{"formula": "MgZnO2", "sg": "Pmc21", "case": "Pb on Zn's site, an ordered alloy, with the pure elements as reservoirs", "xc": "HSE06", "remark": "not checked against measurements", "formation energy for E_F in the middle of the band gap [eV]": 2.54, "q minimizing the formation energy E_f(q) at E_F = E_g/2 above the VBM [e]": 1, "energy of formation for net charge +2 with the electron chemical potential at the VBM [eV]": -0.86, "energy of formation for net charge +1 with the electron chemical potential at the VBM [eV]": 0.60, "energy of formation for net charge 0 with the electron chemical potential at the VBM [eV]": 2.70}
{"formula": "additional N atom in a-Mo₂C", "case": "mean over cells, at the highest saddle of the easiest endless path", "xc": "r2SCAN", "remark": "a learned potential made the glass", "first-neighbour distance of N [angstrom]": 1.91, "CN(N)": 3.7}
{"formula": "a-In–Ga–Zn–O with cation ratio In:Ga:Zn = 1:3:6", "case": "H atom (neighbours Zn at 1.66 Å (which has 3 O), Zn at 1.68 Å (3 O); nearest O at 2.78 and 2.96 Å) at an O vacancy holding one H (charge +1; as H on metal; the missing O was bonded to 4 Zn; nearest metals Zn at 2.0 Å, Zn at 2.0 Å, Zn at 2.9 Å, Zn at 2.9 Å and Zn at 3.3 Å)", "xc": "HSE06 on r2SCAN geometries", "remark": "such values missed their lab check, which had only other elements; a learned potential made the glass", "²H quadrupole coupling constant C_Q [MHz]": 0.050, "EFG asymmetry parameter η": 0.89}
{"formula": "RuAl", "sg": "Pm3̄m", "case": "bismuth diffusing by the vacancy mechanism, on Al's site, paired with a vacancy of Al, rich limits set by the pure elements or spontaneous vacancies, ignoring other compounds", "xc": "PBEsol on r2SCAN geometries", "remark": "the same calculation in r2SCAN missed its lab check; a structure wasn't relaxed in its final electronic state; an upper bound; the vacancy wasn't relaxed in its final electronic state; diffusion in real samples may be far faster", "diffusion activation energy at the equilibrium vacancy concentration under Ru-rich conditions [eV]": 5.43, "diffusion activation energy at the equilibrium vacancy concentration under Al-rich conditions [eV]": 6.68}
{"formula": "Ge", "case": "manganese substitutional (Mn_Ge), neutral, 3 unpaired electrons, 1e20 defects/cm³, 300 K, relaxation-time approximation", "xc": "r2SCAN + T-matrix and Boltzmann transport", "remark": "this method missed its lab check; leaves out scattering by the defect's spin or reorientation", "frequency at which the cumulative κ_L reaches 50% of its total [THz]": 1.1, "phonon MFP at 50% thermal conductivity accumulation [nm]": 320}
{"formula": "amorphous Al₂O₃ bearing F, in a rearranged configuration", "case": "one impact of a neutral 50 eV Ar atom, incident along the normal, aimed at a point 0.1 Å from the highest Al atom, on a line that passes 0.84 Å from F 1.3 Å above the top and 0.10 Å from Al at the top, slab at 0 K", "xc": "r2SCAN+rVV10 on r2SCAN geometries", "remark": "not checked against measurements; one trajectory, not a mean; a learned potential made the glass", "total-energy difference, final state (relaxed slab, departed species at rest) minus initial state (undisturbed slab, free projectile) [eV]": 1.76}
{"formula": "gas-phase ligand exchange Pt(CH3)3Cp + GeH4 → PtH(CH3)2Cp + GeH3CH3", "xc": "ωB97X-D3(BJ)", "length of the newly formed Pt–H bond in the first product [angstrom]": 1.54, "Mayer bond index for the Pt-H bond formed in the first product": 0.86, "net atomic charge of Pt in the first product by Hirshfeld partitioning [e]": 0.42, "Ge-C distance (new bond, second product) [angstrom]": 1.95, "MBO(Ge–C) for the new bond in the second product": 1.06, "charge on the germanium centre in the second product by Hirshfeld partitioning [e]": 0.28}
{"formula": "the fifth transition state in the aqueous cleavage of the Ti-O bond of Ti(OH)3-OSi(OH)3 (a cluster model of a silicate of Ti) by H2O2 (keeping its O-O bond)", "case": "3 further explicit waters, etchant at 1 mol/L, a path on which the metal first binds the new group; at this point: Ti-O breaks", "xc": "B3LYP-D4/C-PCM", "titanium–oxygen separation along the bond to the leaving group [angstrom]": 2.593, "magnitude of the imaginary vibrational frequency [1/cm]": 52}
{"formula": "wurtzite Al0.75Sc0.25N with Zn on 8.33% of the cation sites and Ti on 8.33% of the cation sites", "case": "stress-free, one quasi-random Al28Sc12Ti4Zn4N48 cell, lowest unconstrained path found for polarization reversal in 48 formula units", "xc": "r2SCAN", "remark": "not checked against measurements", "polarisation switching barrier [meV per formula unit]": 64.2}
{"formula": "Mg₃CdTe₄", "sg": "P4̄3m", "case": "lithium-for-cadmium substitution (Li_Cd), an ordered alloy, with the pure elements as reservoirs", "xc": "rev-vdW-DF2 with HSE06 band edges", "remark": "not checked against measurements", "formation energy for E_F in the middle of the band gap [eV]": -0.58, "q minimizing the formation energy E_f(q) at E_F = E_g/2 above the VBM [e]": -1}
{"formula": "hydroxylated m-HfO₂(1̄11) termination (per nm²: 2.3 terminal OH, 2.3 μ-OH, 2.3 H₂O)", "case": "N atom (in C12H33HfN4; bonded to 2 C and Hf; one of 2 alike) of reacted Hf(NEtMe)4 (turned into C12H33HfN4 (with H from the slab, on Hf and O)), coverage 0.76 per nm²", "xc": "r2SCAN+rVV10", "remark": "other products may be lower", "smallest bond length d(N–C) [angstrom]": 1.46, "d_max(N–C) [angstrom]": 1.47, "internuclear distance of the nitrogen-hafnium bond [angstrom]": 2.09, "height above the topmost non-hydrogen atom of the adsorbate-free surface [angstrom]": 3.0}
{"formula": "clean (110) surface of AlAs", "case": "reaction Ga(C2H5)3(g) → Ga(C2H5)2* + C2H5* (dissociative adsorption; Ga(C2H5)2 goes to the As atom and C2H5 to the Al atom) at two bonded surface atoms (bare Al and bare As), 1.36 nm² cell", "xc": "r2SCAN+rVV10", "remark": "not checked against measurements", "energy of adsorption before reaction, with negative values for bound states [eV]": -1.57, "ΔE_rxn from the separated reactants to the product [eV]": -1.90}
{"formula": "H/Si₀.₅Ge₀.₅(100)-(2×1) with two H per dimer (one on each atom)", "case": "band of the C-C stretch of CH3 bonded to C (mixed with the N-C stretch of CH2 bonded to C and N; the lower in wavenumber of 2 such; 2 modes per cell) at the reacting site after the step Si-H* + Hf(NEtMe)4 → Si-Hf(NEtMe)3* + HNEtMe, 1.2 nm² cell", "xc": "r2SCAN+rVV10", "remark": "one random arrangement of the alloy; the product may have lower forms", "intensity-weighted average harmonic wavenumber [1/cm]": 901, "harmonic band position after H → D exchange [1/cm]": 743}
{"formula": "reaction of Ir(EtCp)(CO)2 with CH₃ in the gas phase to form Ir(cyclo[C(CHCH₃)CHCHCHCH])(CO)₂ + CH₄", "xc": "transition-state theory with Eckart tunneling on ωB97M-V//ωB97X-D3(BJ)", "remark": "not checked against measurements", "log₁₀[k_∞(100 °C)/(cm³ molec⁻¹ s⁻¹)]": -18.1, "log₁₀[k_∞(200 °C)/(cm³ molec⁻¹ s⁻¹)]": -17.2, "log₁₀[k_∞(300 °C)/(cm³ molec⁻¹ s⁻¹)]": -16.5, "log₁₀[k_∞(400 °C)/(cm³ molec⁻¹ s⁻¹)]": -16.0}
{"formula": "CuAl₂", "sg": "I4/mcm", "case": "potassium-for-aluminum substitution (K_Al), rich limits set by the pure elements or spontaneous vacancies, ignoring other compounds", "xc": "RPBE on r2SCAN geometries", "remark": "not checked against measurements", "heat of solution of bulk potassium at the Cu-rich limit [eV]": 2.42, "heat of solution of bulk potassium at the Al-rich limit [eV]": 2.64}
{"formula": "HfZrO₄", "sg": "Pc", "case": "lanthanum-for-zirconium substitution complexed with a tantalum-for-hafnium substitution (La_Zr–Ta_Hf), polar orthorhombic phase, Hf and Zr in alternate (001) planes, charge +1, spin 1/2, about C1 symmetry, nucleus: Zr with 7 O at 2.02 to 2.27 Å, 2.12 Å from the atom with the most spin", "xc": "DD-PBE0 on HSE06 geometries", "remark": "a lower, rearranged state exists", "quadrupole interaction constant eQV_zz/h for zirconium-91 [MHz]": 40.2, "site spin magnetisation (Voronoi-cell integration) [electrons]": -0.013}
{"formula": "polar orthorhombic (Pca21) HfO2 with Gd on 6.25% of the cation sites and compensating vacancies on 1.56% of the O sites", "case": "(001) film at -2% biaxial strain, one quasi-random Hf30Gd2O63 cell, uniform polarization reversal with the polar and spacer layers swapping roles", "xc": "PBEsol", "remark": "the same calculation in r2SCAN+rVV10 missed its lab check; real films switch at far lower fields", "E_c,int from the path's maximum slope, forward direction [MV/cm]": 14.0, "ideal coercive field from the steepest point of the switching energy profile, backward [MV/cm]": 9.2}
{"formula": "the gas-phase protolysis Al(CH3)(NH2)2 + NH3 → Al(NH2)3 + CH4", "xc": "ωB97X-D3(BJ)", "reacting Al-C bond length in reactant 1 [angstrom]": 1.95, "Mayer bond index for the Al-C bond that reacts in the first reactant": 1.10, "first reactant's Hirshfeld charge on aluminum [e]": 0.58, "bond distance d(H–N) (reactant 2, reacting bond) [angstrom]": 1.01, "Mayer bond index for the H-N bond that reacts in the second reactant": 1.00}
{"formula": "Si₄O₅N₂/Si(001)", "case": "Si atom (bonded to 2 O at 1.63 Å, 1 N at 1.71 Å and 1 S at 2.10 Å; bonded to the added S; 2.7 Å into the amorphous Si4O5N2 from the interface) at an N dangling bond (backed by two Si) with S in place of the N (charge 0; 4.0 Å into the amorphous Si4O5N2 from the interface) in a stack", "xc": "r2SCAN ΔSCF on HSE06 geometries", "remark": "atoms' shifts narrowly missed their lab check; one small model of the interface; the frozen core made Si's shifts 12% too large in test molecules", "defect-induced shift in the Si 2p binding energy of the same atom [eV]": 0.02}
{"formula": "Ge at the coincidence interface of Rh(111) with Al-terminated α-Al2O3(0001)", "case": "one solute atom per 0.75 nm², matched at 3:1 surface cells, rotated by 30°, Al2O3 strained by -2.2% and -2.2%", "xc": "PBEsol", "remark": "not checked against measurements; an idealized interface, with no sites tried inside the Al2O3; the cell's two interfaces act on each other across the thin layer", "solute segregation energy to the lowest-energy site from a substitutional site in bulk Rh (negative if bound) [eV]": -0.31}
{"formula": "one In atom on free-standing graphene with a single C vacancy, at 4% biaxial tension", "case": "where it lands", "xc": "r2SCAN+rVV10", "remark": "this method missed its lab check", "distance of the atom from the monolayer mid-plane [angstrom]": 1.85}
{"formula": "polar orthorhombic Hf₀.₅Zr₀.₅O₂(111) thin film (space group Pca2_1) with platinum (111) top and bottom electrodes shorted together", "case": "6 cation planes thick, ordered alloy, fcc Pt strained to fit the film, abrupt single-domain model, polarization counted from cubic fluorite, with Y in place of all the outermost cations and 1/2 O removed for each outermost cation at its top interface, polarized away from the top interface", "xc": "PBEsol on r2SCAN+rVV10 geometries", "remark": "not checked against measurements; an electrode reconstructed in the reference capacitor", "shift in the top-electrode electron injection barrier, referenced to the stoichiometric interface [eV]": 0.92}
{"formula": "NbN", "sg": "P6̄m2", "case": "rhenium diffusing by the vacancy mechanism, on Nb's site, paired with a vacancy of Nb", "xc": "RPBE on r2SCAN geometries", "remark": "not checked against measurements; activation energies built on it missed their lab check", "energy barrier for migration parallel to [001] [eV]": 2.99, "E_m (3D), upper bound [eV]": 3.11, "peak energy of the highest impurity–vacancy exchange step, measured from the most strongly bound impurity–vacancy pair [eV]": 1.35}
{"formula": "Zn atom occupying an Cu site in amorphous Cu₅₀Ta₅₀", "case": "mean over sites", "xc": "r2SCAN", "remark": "not checked against measurements; a learned potential made the glass; only 2 sites gave a value; sites were chosen for an easy hop of the host's atom", "E_bind to an adjacent Cu vacancy (> 0 for attraction) [eV]": 0.07, "migration energy for exchange with a neighbouring Cu vacancy [eV]": 0.64}